DFT results

| formula | symmetry | case | theory | electron work function [eV] |
|---|---|---|---|---|
| L10 CuNi | #123 | (1 0 1) slab, t_film = 8.0 Å | PBE | 5.00 |
| Pd (palladium) | - | slab model of the (111) surface, approx. thickness 11 Å, Co instead of the outermost Pd | PBEsol | 4.85 |